Computed values

Ba3PtO4 (space group I4/mmm), -0.5% biaxial strain in the (001) plane | LDA | strain energy: 0.985 meV per atom | average of the two in-plane principal stresses (tension taken as positive): -1.838 GPa
α-titanium (space group P6_3/mmc, hexagonal), +3.6% shear strain between [0001] and [11-20] | HSE | near-Fermi-level density of states (DOS, window half-width ≈ 0.2 eV): 0.581 states/eV per atom | mean Fermi velocity ⟨v_F⟩: 4.153 10⁵ m/s | strain energy: 5.045 meV per atom | shear stress component: 2.499 GPa
AlGaSe5 (space group I-4, tetragonal) | r²SCAN | highest zone-center phonon frequency of the computed cell: 383.5 1/cm | excess enthalpy over a mechanical mixture of I4/m Ga2Se5 and I4/m Al2Se5: 1.685 meV per atom
CdZn6O7 (space group R3m) | GGA-PBEsol | heat of formation: -1.38 eV/atom
LuSbTeY (space group C2/m, monoclinic) | HSE | computed VBM–CBM gap: 0.00 eV
silicon carbide (space group P-6m2, hexagonal), at 4 GPa | HSE | computed VBM–CBM gap: 2.12 eV; vs lab value: SiC (phase not stated) at ambient pressure: band gap = 2.86 eV (single crystal, 300 K, optical absorption)
AsCuMn (space group P4/nmm, tetragonal) | HSE (remark: not the ground state; doubtful: it relaxed to a cell whose proportions differ from the given one's by over 8%) | mean atomic volume: 16.2 Å3/atom
spinel nickel germanate | r²SCAN | unit cell dimension a: 8.222 Å | ρ: 6.071 g cm⁻³ | average distance from each atom to its closest neighbor: 1.860 Å; vs lab value: a = 8.221 Å (spinel)
CrRbS2 (space group R3m, rhombohedral), -1% biaxial strain in the (10-10) plane | SevenNet-l3i5 (machine-learned potential) | strain energy: 1.461 meV per atom | average of the two in-plane principal stresses (tension taken as positive): -1.079 GPa
Br5IK2Th (space group Cm, monoclinic) | rVV10 | heat of formation: -1.97 eV/atom
AgHSe (space group Aem2, orthorhombic), +1% biaxial strain in the (100) plane | SCAN+rVV10 | mean atomic volume: 20.1 Å3/atom
GeNbTi (space group P-62m, hexagonal) | LDA | near-Fermi-level density of states (DOS, window half-width ≈ 0.2 eV): 0.765 states/eV per atom
Y2ScN3 (space group Immm) | HSE | computed VBM–CBM gap: 1.02 eV
Mo2TaTi (space group Fm-3m, cubic) | PET-OMAD-S (machine-learned potential) | bulk modulus: 186 GPa
CaGeLa2N (space group P4/mmm, tetragonal) | GGA-PBEsol | bulk modulus: 74 GPa
C2SiV (space group Pmn2_1, orthorhombic) | LAK (remark: doubtful: it includes the strain energy of another functional's geometry) | heat of formation: 0.04 eV/atom
KO4Rb2Tc (space group I-4, tetragonal), at 10 GPa | GGA-PBEsol | wavenumber of the lowest-lying optical phonon at the Brillouin zone centre (negative if imaginary): 81.06 1/cm
ClS2TlZr (space group P2_1/m, monoclinic) | GGA-PBEsol (remark: doubtful) | low-frequency dielectric constant: 26.7
GaIn3Mg2O8 (space group R-3m, rhombohedral), -3.6% biaxial strain in the (11-20) plane, other dimensions held | HSEsol+SOC | computed lowest direct band-gap energy E_dir: 3.949 eV
Y3Ir2Zn (space group P4/mmm) | GGA-PBEsol (remark: doubtful: the k-mesh, or the interpolation on it, may be too coarse) | basal-plane resistivity due to electron-phonon scattering at 300 K: 13.67 μΩ-cm | phonon resistivity ρ_ph parallel to c at T = 300 K: 32.53 μΩ-cm
CuPt4 (space group I4/mmm, tetragonal) | HSE | near-Fermi-level density of states (DOS, window half-width ≈ 0.2 eV): 0.980 states/eV per atom
tantalum arsenide (space group I4_1md, tetragonal), +1.5% shear strain between [001] and [110] | vdW-DF2 | strain energy: 0.900 meV per atom | shear stress component: 0.980 GPa
Hf2Co4AgAu (space group I4/mmm) | LDA+SOC (remark: doubtful: it includes the strain energy of another functional's geometry) | excess enthalpy over a mechanical mixture of P4/mmm HfCo2Au and P4/mmm HfCo2Ag: -1.678 meV per atom
As2BaGeO8 (space group C2/m, monoclinic) | G0W0+BSE | binding energy E_bind of the lowest momentum-direct exciton: 0.757 eV | first bright exciton energy E_X: 5.366 eV | real part of the complex refractive index at 589 nm with excitonic effects: 1.799
As2Ga7N3Sb2 (space group P1, triclinic) | optB88-vdW | near-Fermi-level density of states (DOS, window half-width ≈ 0.4 eV): 0.132 states/eV per atom
In5PtZr (space group P4/mmm, tetragonal) | LDA | mean atomic volume: 21.2 Å3/atom
Pt2RhTi3 (space group P4/mmm, tetragonal) | PBEsol+SOC (remark: doubtful: it includes the strain energy of another functional's geometry) | heat of formation: -0.84 eV/atom
NaAl2S3I (space group Cm), -2.25% biaxial strain in the (001) plane | r²SCAN | computed lowest direct band-gap energy E_dir: 3.027 eV
Al3AsNP (space group Imm2, orthorhombic), at 10 GPa | BLYP | mean atomic volume: 16.7 Å3/atom
Br2ClIn2K (space group I4/mmm, tetragonal) | GW (G₀W₀@r²SCAN) | computed VBM–CBM gap: 2.91 eV
Co2Ga3Ti3 (space group P-62m, hexagonal) | LDA | near-Fermi-level density of states (DOS, window half-width ≈ 0.2 eV): 0.502 states/eV per atom
HfN2Sr (space group P4/nmm, tetragonal) | PET-OMat-S (machine-learned potential) (remark: without LO-TO splitting) | highest optical phonon frequency at Γ: 723 1/cm